DFT results

OH-terminated α-cristobalite SiO₂(101) with 4.9 OH nm⁻² as single silanols, reaction O-AlCl2* + N2H4 → O-AlCl(NHNH2)* + HCl (co-reactant's ligand exchange; following O-H* + AlCl3 → O-AlCl2* + HCl; the grafted Al is bonded to one O and one OH of the surface), cell area 1.63 nm² by HSE06-D3(BJ)//r2SCAN+rVV10 (remark: the saddle covers only part of the step) -> theoretical band gap of the thin slab at the transition state (surface states included) 5.10 eV